{"formula": "clean Mo(110) vs. amorphous InGaZnO₄ with 6.9 OH/nm²", "case": "initial uptake of MoF6 with no inhibitor, partial pressure of the precursor: 10 Pa", "xc": "transition-state theory on r²SCAN+rVV10 (no better than guessing on published processes)", "remark": "this method missed its lab check on sticking probabilities; first steps on ideal surfaces, not a film's selectivity; one patch of a glass that a learned potential made; the slab has a lower form; this approach missed its lab check on selectivity; uptake on Mo(110) may be too high", "log10 of the ratio of the uptake rate on Mo(110) to that on InGaZnO₄ at 250 °C": 0.0, "log10 of the ratio of the uptake rate on Mo(110) to that on InGaZnO₄ at 400 °C": 0.0, "log10 of the ratio of the uptake rate on Mo(110) to that on InGaZnO₄ at 550 °C": 0.0}
{"formula": "SiOCH, modeled as methylated amorphous SiO₂ with 2.8 Si-CH₃ and 1.4 OH per nm²", "case": "reaction Ru(acac)2(CO)2 → Ru(acac)2(CO)* + CO (Ru(acac)2(CO)2 = bis(acetylacetonato)dicarbonylruthenium) at a full inhibitor layer of acetic acid (bound by AcOH + OH* → C2H3O2* + H2O; 0.7 per nm²), in-plane cell area 1.45 nm², pressure of the gas 10 Pa", "xc": "transition-state theory on optB88-vdW//r²SCAN+rVV10", "remark": "not checked against measurements; crowded by its periodic images; one patch of a glass that a learned potential made; the slab may have a lower form; with estimated vibrations", "log k (base 10, k in s⁻¹) for the surface reaction from the adsorbed state at 250 °C": -9.0}
{"formula": "bare (110) face of tungsten", "case": "reaction Si(OH)(OtBu)3 → Si(OtBu)3* + OH* (Si(OH)(OtBu)3 = tris(tert-butoxy)(hydroxy)silane) at a full inhibitor layer of (dimethylamino)trimethylsilane (bound by SiMe3(NMe2) → SiC5H14N* + ½ H2; 2.0 per nm²), in-plane cell area 1.48 nm², pressure of the gas 10 Pa", "xc": "transition-state theory on optB88-vdW//r²SCAN+rVV10", "remark": "not checked against measurements; an unconfirmed saddle; its electronic state is in doubt; with estimated vibrations", "Arrhenius activation energy of the reaction from the adsorbed state at 250 °C [eV]": 3.06, "log k (base 10, k in s⁻¹) for the surface reaction from the adsorbed state at 250 °C": -18.0, "decadic logarithm of the reaction probability per incident molecule at 250 °C": -27.9}
{"formula": "bare a-HfO₂", "case": "tetrakis(tert-butoxo)hafnium adsorbed, in-plane cell area 1.19 nm², pressure of the gas 10 Pa", "xc": "transition-state theory on r²SCAN+rVV10", "remark": "crowded by its periodic images; one patch of a glass that a learned potential made", "log10 of the equilibrium fractional coverage by the intact molecule at 250 °C, ignoring reactions": 0.0}
{"formula": "bare (10-10) face of ruthenium", "case": "reaction Hf(NMe2)4 → C8H23HfN4* + H* (by C-H scission; Hf(NMe2)4 = tetrakis(dimethylamido)hafnium) at a full inhibitor layer of aniline (bound by aniline → C6H6N* + ½ H2; 3.3 per nm²), less one molecule per cell,, A = 0.92 nm² per cell", "xc": "r²SCAN+rVV10", "remark": "not checked against measurements; r2SCAN+rVV10's magnetism here may be an artefact", "saddle-point energy relative to the isolated reactants [eV]": -0.76, "transition-state destabilization by the inhibitor (positive if raised), inhibited minus uninhibited surface at their respective best sites [eV]": 3.59, "reaction energy to the adsorbed products, relative to the separated reactants [eV]": -1.50}
{"formula": "native oxide of Co metal (wurtzite CoO(0001) model, 5.7 bridging OH groups per nm²)", "case": "reaction HfCp(NMe2)3 → Hf(C5H5)(NMe2)2* + NMe2* (HfCp(NMe2)3 = (cyclopentadienyl)tris(dimethylamido)hafnium), A = 1.40 nm² per cell", "xc": "r²SCAN+rVV10", "remark": "this method missed its lab check on barriers; a lower path may exist", "saddle-point energy relative to the isolated reactants [eV]": -1.31}
{"formula": "bare TiN(100) slab", "case": "reaction RuO4 → RuO3* + O* at a full inhibitor layer of acetic acid (bound by AcOH → C2H3O2* + ½ H2; 5.6 per nm²), less one molecule per cell,, A = 1.78 nm² per cell", "xc": "rev-vdW-DF2//r²SCAN+rVV10", "remark": "not checked against measurements; its electronic state is in doubt", "reaction energy to the adsorbed products, relative to the separated reactants [eV]": -3.65}
{"formula": "bare (100) face of copper", "case": "reaction [C6H6N]* + Hf(NMe2)4 → NMe2* + [C6H6N]Hf(NMe2)3 (Hf(NMe2)4 = tetrakis(dimethylamido)hafnium) at a full inhibitor layer of aniline (bound by aniline → C6H6N* + ½ H2; 3.9 per nm²), A = 1.01 nm² per cell", "xc": "r²SCAN+rVV10", "remark": "a surface atom is drawn up, over an unknown barrier; an inhibitor lifts off the surface, over an unknown barrier; an unconfirmed saddle", "shorter reacting Hf-N distance at the transition state [Å]": 2.26, "transition-state Hf-N distance of the reacting pairs, longer of the two [Å]": 3.26, "shorter reacting N-Cu distance at the transition state [Å]": 1.84, "transition-state N-Cu distance of the reacting pairs, longer of the two [Å]": 1.92}